| formula | case | method | remark | lower limit of log10 of the uptake-rate ratio W(110)/Si3N4 at 550 °C | orders of magnitude by which uptake on W(110) is faster than on Si3N4 at 550 °C, upper limit |
|---|---|---|---|---|---|
| bare W(110) versus amorphous Si3N4 with 4.3 NH2 and 4.3 NH per nm² | initial uptake of MoCl5 after the inhibitor pyrrole (100 Pa; a layer with a one-molecule gap in each cell wherever it stays), precursor at 10 Pa | transition-state theory on rev-vdW-DF2//r²SCAN+rVV10 (no better than guessing on published processes) | this method missed its lab check on sticking probabilities; first steps on ideal surfaces, not a film's selectivity; one patch of a glass that a learned potential made; the limits are for a further step that takes 1 s or no time; the slab has a lower form; this approach missed its lab check on selectivity; uptake on Si3N4 is rough; uptake on W(110) is rough | -2.0 | 1.4 |